Calculated properties

Calculations on Cu3Sn (P63/mmc) with DFT-r2SCAN yield a vibrational free energy F_vib at T = 50 K of 24 meV per atom, a vibrational free energy F_vib at T = 100 K of 19 meV per atom, a vibrational free energy F_vib at T = 200 K of -4 meV per atom, a vibrational free energy F_vib at T = 298 K of -39 meV per atom, a vibrational free energy F_vib at T = 600 K of -188 meV per atom and a vibrational free energy F_vib at T = 1000 K of -447 meV per atom.
With r2SCAN + spin-orbit coupling, we obtain for holes in D024 TiPt3 (P63/mmc) (remark: The undoped crystal's own electrons and holes change the coefficient by 10 μV/K or more up to 10²¹ per cm³ at 300 K, up to 10²¹ at 600 K and up to 10²¹ at 900 K, and the second set's often at heavier doping and lower temperature too. Those values, of which some even have their sign reversed, hang on the overlap, and on giving electrons and holes the same relaxation time. HSE06 gives these bands no gap) a thermopower at 900 K for a doping level of 1e+18 cm⁻³ of 42 μV K⁻¹, a thermopower at 900 K for a doping level of 1e+19 cm⁻³ of 42 μV K⁻¹, a thermopower at 900 K for a doping level of 1e+20 cm⁻³ of 45 μV K⁻¹ and a thermopower at 900 K for a doping level of 1e+21 cm⁻³ of 72 μV K⁻¹.
Calculations on GaBi3S6 (Cmc2_1) with r2SCAN and r2SCAN+rVV10 yield a static dielectric constant of 63.
With HSE06 + spin-orbit coupling, we obtain for hole-type charge carriers in SnGaBaH (P3m1) a maximum PF/τ at 300 K with a Seebeck coefficient of at least 100 μV/K in magnitude of 1.8 ×10¹⁰ W/(m K² s), a maximum PF/τ at 600 K with a Seebeck coefficient of at least 100 μV/K in magnitude of 10 ×10¹⁰ W/(m K² s) and a maximum PF/τ at 900 K with a Seebeck coefficient of at least 100 μV/K in magnitude of 24 ×10¹⁰ W/(m K² s).